## Lu2Fe2O3Se2 (I4/mmm)
SOGGA results
remark: doubtful: it includes the strain energy of another functional's geometry
formation enthalpy: -1.9 eV per atom

## Mg2BeS2Te (Cmc21)
r²SCAN results
formation enthalpy: -1.2 eV per atom

## NbCo2B4 (Immm)
PET-OMat-S (machine-learned potential) results
formation enthalpy: -0.5 eV per atom

## Ti7W6O30 (P3)
r2SCAN+rVV10 results
formation enthalpy: -2.8 eV per atom

## ZnIr2Ge (Fm-3m)
WC results
formation enthalpy: -0.2 eV per atom

## Rh8Cu (I4/mmm)
HSE06 results
formation enthalpy: 0.1 eV per atom

## Ni6AlSe2 (I4mm)
HSE06 results
remark: doubtful: it includes the strain energy of another functional's geometry
formation enthalpy: -0.4 eV per atom

## Sn2TeSe (P-6m2)
HSE06 results
remark: doubtful: it includes the strain energy of another functional's geometry
formation enthalpy: -0.3 eV per atom

## Li3LuBi2 (P-3m1)
PBEsol results
formation enthalpy: -0.6 eV per atom

## Ge2H6Zn (P21/c)
HSE06 results
remark: doubtful: it includes the strain energy of another functional's geometry
formation enthalpy: 0.2 eV per atom

## Sr2Co3Ag4 (Fmmm)
LDA results
remark: not the ground state; doubtful: it includes the strain energy of another functional's geometry
formation enthalpy: 0.2 eV per atom

## NbMo (C2/m)
PET-OMAD-S (machine-learned potential) results
formation enthalpy: -0.1 eV per atom